DFT results

layered hexagonal (held flat) Al0.75Sc0.25N with Mg on 8.33% of the cation sites and Hf on 8.33% of the cation sites (stress-free, one quasi-random Al28Sc12Hf4Mg4N48 cell) was studied in r2SCAN+rVV10, where its effective coordination number of Mg equals 4.7, its mean bond length of Mg equals 2.119 Å, its effective coordination number of N equals 4.5 and its mean bond length of N equals 2.024 Å.